We ran r2SCAN meta-GGA on Lu2HfRe5Al (space group C2/m) and found that its net magnetization is 0.00 μB per atom.